First-principles data

[HSE06 on r2SCAN geometries] InGaZnO₄ with an amorphous structure, O atom (bonded to 1 In, 1 Ga and 1 Zn; 3.02 Å from the defect) at an O vacancy (charge 0; the missing O was bonded to 1 In and 3 Zn; nearest metals Zn at 1.7 Å, Zn at 1.9 Å, In at 2.0 Å, Zn at 2.5 Å and Ga at 3.5 Å) (remark: such values missed their lab check; a learned potential made the glass; it may ionize in a larger cell; the sign means little, as η is near 1): oxygen-17 quadrupolar coupling C_Q = 5.40 MHz